RPBE//rev-vdW-DF2 gives the elementary step cyclo[CH(O)CH2CH2CHCHCH2CH2CH]* + O* -> cyclo[CCH2CH2CH(O)CHCH2CH2CH]* + OH* on the Ru(0001) surface an E_TS − E_IS, with the reactants adsorbed separately as the initial state of 1.25 eV.

HSE06 predicts that a B-for-Si substitution in beta-Si3N4 [P6_3/m] (charge 0, spin 1/2, about Cs symmetry, nucleus: Si with 4 N at 1.73 to 1.75 Å, 4.13 Å from the atom with the most spin, mean of 2 alike) (remark: the isotropic part lacks core polarization) has a weakest principal silicon-29 hyperfine coupling of 0.76 MHz, an intermediate-magnitude principal value of the ²⁹Si hyperfine tensor of 1.36 MHz and a ²⁹Si principal hyperfine coupling constant of largest magnitude of 1.48 MHz.

r²SCAN+rVV10 predicts that an unsupported 6-cation-layer slab model of the rutile (P42/mnm) TiO2 (100) surface (2×2 slab model with a 54 Å² cross section, 3 NH3 added to each of its two faces) (remark: not checked against measurements) has an interlayer spacing between cation layers 1 and 2 (numbered from the surface, averaged over both faces) of 2.260 Å, an interlayer spacing between cation layers 2 and 3 (numbered from the surface, averaged over both faces) of 2.330 Å and an interlayer spacing between cation layers 3 and 4 (numbered from the surface, averaged over both faces) of 2.274 Å.

PBE0-D3(BJ)//ωB97X-D3(BJ) predicts that gaseous Cu(OH)(Me-amd) (name: (N,N'-dimethylacetamidinato)(hydroxo)copper) (remark: not checked against measurements; the double hybrid and the other functionals disagree) has a VEA of 0.78 eV and an adiabatic EA with rearrangement of the anion of 1.91 eV.